Calculated properties

Crystal, Symmetry, Case, Functional, Remark, Result
WCo2Ge3, "P-4m2, No. 115", lattice fixed to that of Co2WSi3, SCAN+rVV10, -, density of electronic states g(E) within roughly 0.2 eV on either side of the Fermi level 0.108 states/eV per atom
Au2PtAl3, "P4/mmm, No. 123", -, HSE06 hybrid DFT, -, density of electronic states g(E) within roughly 0.2 eV on either side of the Fermi level 0.232 states/eV per atom
Mn2MgNP, "Cmcm, No. 63", -, DFT (PBEsol), -, density of electronic states g(E) within roughly 0.2 eV on either side of the Fermi level 0.807 states/eV per atom
Re2Y2CSi2, "C2/m, No. 12", under 6 GPa, DFT (PBEsol), -, density of electronic states g(E) within roughly 0.2 eV on either side of the Fermi level 0.523 states/eV per atom
NiPd3Fe3Mn, "Pmm2, No. 25", (001)-plane biaxial strain: +1.6%, DFT (PBEsol), "doubtful: the average over energy may be far from the value at the Fermi level itself, and can even change the other way", density of electronic states g(E) within roughly 0.2 eV on either side of the Fermi level 0.703 states/eV per atom
TiV5, Cmmm, -, rev-vdW-DF2, -, density of electronic states g(E) within roughly 0.2 eV on either side of the Fermi level 1.761 states/eV per atom
Al4MgSr, "F-43m, No. 216", -, OFR2, -, density of electronic states g(E) within roughly 0.2 eV on either side of the Fermi level 0.460 states/eV per atom
Ti7Sb, "I4/mmm, No. 139", -, TASK, -, density of electronic states g(E) within roughly 0.2 eV on either side of the Fermi level 0.957 states/eV per atom
MnNi2, "P-3m1, No. 164", -, TM, not the ground state, density of electronic states g(E) within roughly 0.2 eV on either side of the Fermi level 1.294 states/eV per atom; mean Fermi velocity ⟨v_F⟩ 2.476 10⁵ m/s; near-E_F spin polarization -12.00 %; largest atomic spin magnetic moment 3.167 Bohr magnetons
Co7W, "Fm-3m, No. 225", -, r2SCAN meta-GGA, -, density of electronic states g(E) within roughly 0.2 eV on either side of the Fermi level 0.901 states/eV per atom; near-E_F spin polarization -52.94 %; largest atomic spin magnetic moment 2.128 Bohr magnetons
MoZr2Ge2, "P4/mbm, No. 127", lattice fixed to that of Zr2MoSi2, r2SCAN meta-GGA, -, density of electronic states g(E) within roughly 0.2 eV on either side of the Fermi level 0.299 states/eV per atom
V2Se3Te, "R3m, No. 160", lattice fixed to that of Mo2Se3Te, rVV10, -, density of electronic states g(E) within roughly 0.2 eV on either side of the Fermi level 0.368 states/eV per atom; near-E_F spin polarization -61.61 %; largest atomic spin magnetic moment 0.950 Bohr magnetons
In4CuAu2, "C2/m, No. 12", under 1 GPa, SG4, -, density of electronic states g(E) within roughly 0.2 eV on either side of the Fermi level 0.359 states/eV per atom
Pt6Sr2Si, "C2/m, No. 12", +1.5% axial strain in the [100] direction, r2SCAN meta-GGA, -, density of electronic states g(E) within roughly 0.2 eV on either side of the Fermi level 0.306 states/eV per atom; E_strain 1.950 meV/atom; tension-positive uniaxial stress 2.311 GPa
AuCaGe2, "Cmcm, No. 63", lattice fixed to that of SrAuGe2, DFT-LDA, -, density of electronic states g(E) within roughly 0.2 eV on either side of the Fermi level 0.368 states/eV per atom
Hf3TiN2, Amm2, +0.5% biaxial strain in the (001) plane, DFT (PBEsol), -, density of electronic states g(E) within roughly 0.2 eV on either side of the Fermi level 0.444 states/eV per atom; E_strain 1.002 meV/atom; ⟨σ_∥⟩ (tension positive) 2.342 GPa
NiCu2, "Cmcm, No. 63", -, AM05, -, density of electronic states g(E) within roughly 0.2 eV on either side of the Fermi level 0.516 states/eV per atom
Ta4Hf, "Fmmm, No. 69", lattice fixed to that of TiTa4, DFT (PBEsol), -, density of electronic states g(E) within roughly 0.2 eV on either side of the Fermi level 1.386 states/eV per atom
Cu3Au4Pt, "Pmmm, No. 47", lattice fixed to that of NiAu4Cu3, HISS, doubtful: it relaxed to a cell whose proportions differ from the given one's by over 8%, density of electronic states g(E) within roughly 0.2 eV on either side of the Fermi level 0.209 states/eV per atom
ZnPd3Ca4, "Pmm2, No. 25", lattice fixed to that of Ca4Cu3Zn, DFT (PBEsol), -, density of electronic states g(E) within roughly 0.2 eV on either side of the Fermi level 0.474 states/eV per atom
Al4PtSc2Si2, "I4/mmm, No. 139", -, TPSS, -, density of electronic states g(E) within roughly 0.2 eV on either side of the Fermi level 0.406 states/eV per atom
GaAu2, "Fm-3m, No. 225", -, DFT (PBEsol), -, density of electronic states g(E) within roughly 0.2 eV on either side of the Fermi level 0.351 states/eV per atom; mean Fermi velocity ⟨v_F⟩ 12.63 10⁵ m/s; G_H 9.80 GPa; VRH Young's modulus 28.63 GPa; single-crystal elastic constant C11 126.3 GPa; single-crystal elastic constant C12 118.7 GPa
VTaSi2As2, "P4mm, No. 99", (110)-plane biaxial strain: +2.4%, r2SCAN meta-GGA, -, density of electronic states g(E) within roughly 0.2 eV on either side of the Fermi level 0.234 states/eV per atom; E_strain 20.05 meV/atom; ⟨σ_∥⟩ (tension positive) 8.319 GPa
Nb2Zr2Ge3, "C2/m, No. 12", -, r2SCAN+rVV10, -, density of electronic states g(E) within roughly 0.2 eV on either side of the Fermi level 0.400 states/eV per atom
Ni2Pt2Co3Mo, "P-4m2, No. 115", under 4 GPa, DFT (PBEsol), -, density of electronic states g(E) within roughly 0.2 eV on either side of the Fermi level 1.092 states/eV per atom; near-E_F spin polarization -66.84 %; largest atomic spin magnetic moment 1.833 Bohr magnetons
Al4Au3La2Ge, "P-4m2, No. 115", -1% axial strain in the [100] direction, HSE12+SOC, -, density of electronic states g(E) within roughly 0.2 eV on either side of the Fermi level 0.288 states/eV per atom
TaFe4Hg, F-43m, -, DFT (PBEsol), -, density of electronic states g(E) within roughly 0.2 eV on either side of the Fermi level 0.734 states/eV per atom; near-E_F spin polarization 1.78 %; G_H 100.2 GPa; VRH Young's modulus 259.3 GPa; single-crystal elastic constant C11 327.0 GPa; single-crystal elastic constant C12 152.0 GPa
Au3Pt2, "R-3m, No. 166", under 2 GPa, r2SCAN meta-GGA, -, density of electronic states g(E) within roughly 0.2 eV on either side of the Fermi level 0.428 states/eV per atom
ZnNiCoZr, "F222, No. 22", (110)-plane biaxial strain: +1.5%, DFT (PBEsol), doubtful: it relaxed to a cell whose proportions differ from the given one's by over 8%, density of electronic states g(E) within roughly 0.2 eV on either side of the Fermi level 0.717 states/eV per atom; mean Fermi velocity ⟨v_F⟩ 3.312 10⁵ m/s; E_strain 1.167 meV/atom; ⟨σ_∥⟩ (tension positive) 1.651 GPa
Pt2Te, "P63/mmc, No. 194", -, DFT-LDA, -, density of electronic states g(E) within roughly 0.2 eV on either side of the Fermi level 0.481 states/eV per atom
Sc2Ba2P2O, "I4/mmm, No. 139", -, SCAN, -, density of electronic states g(E) within roughly 0.2 eV on either side of the Fermi level 0.566 states/eV per atom
Al3In2N4P, "I-4m2, No. 119", -, TM, -, density of electronic states g(E) within roughly 0.2 eV on either side of the Fermi level 0.061 states/eV per atom